Simulation summary

When BPPd₆Sr₂ (space group R3̄m) is calculated with r²SCAN, the bulk modulus is 112 GPa.